Computed values

r2SCAN with semicore states gives an In atom (bonded to 6 O at 2.08 to 2.45 Å) in a-InGaZnO₄ cooled at a rate of 270 × 10¹² K/s (quenched structure 5, no defects) (remark: such values missed their lab check, which had only other elements; a learned potential made the glass) a quadrupole coupling C_Q of ¹¹⁵In of -282 MHz.